Simulation summary

PET-MAD-S 1.6 (machine-learned potential) gives BaLaF5 (space group C2/c) a volume per atom of 16 Å³ per atom.